First-principles data

- Al₂Sc (Fd-3m), 0.2 at.% Sc-rich: RPBE + dilute-defect thermodynamics (remark: the same calculation in r2SCAN missed its lab check on diffusion in compounds; a lower path may exist) effective activation energy at 300 °C of diffusion by the Al interstitial, formation plus migration 4.17 eV, effective activation energy at 300 °C of diffusion by the Sc interstitial, formation plus migration 4.20 eV
- Al₅Mo (R-3c), 0.2 at.% Mo-rich: PBEsol + dilute-defect thermodynamics (remark: the same calculation in r2SCAN missed its lab check on diffusion in compounds; a lower path may exist) effective activation energy at 300 °C of diffusion by the Al interstitial, formation plus migration (along c) 5.25 eV, effective activation energy at 300 °C of diffusion by the Mo interstitial, formation plus migration (along c) 5.28 eV
- HfAl (Cmcm), 0.2 at.% Al-rich: r²SCAN + dilute-defect thermodynamics (remark: this method missed its lab check on diffusion in compounds) effective activation energy at 300 °C of diffusion by the Al interstitial, formation plus migration (along b) 4.23 eV
- Al3Sc (Pm-3m), 0.2 at.% excess Sc: RPBE + dilute-defect thermodynamics (remark: the same calculation in r2SCAN missed its lab check on diffusion in compounds; no saddle was resolved above the path's highest minimum; the saddle point is unconfirmed) effective activation energy at 300 °C of diffusion by the Al interstitial, formation plus migration 3.26 eV